Computed values

Crystal, Space group, System, Method, Result
KNa₂AgO₂, Pnnm, "wavelength: 248, thickness: 2000, diameter: 50, bias: 3, gap: HSE06, bands: semilocal", "a photodiode's simulation (drift-diffusion, with HSE06's gap and AMSET on r²SCAN's bands)", photodiode 3 dB bandwidth 0.40 GHz; QE at 248 nm 100 %; η × f_3dB 0.40 GHz; photocurrent density at saturation 17.3 A/cm²
Pr4N3, R-3m, (0001) surface, PBEsol, WF 3.81 eV
Mg2Zn3SeS4, I-4m2, -, r2SCAN, net spin moment 0.00 μB/atom
LaY₂Ge₄(112), Immm, -, r2SCAN, surface energy γ 0.84 J/m²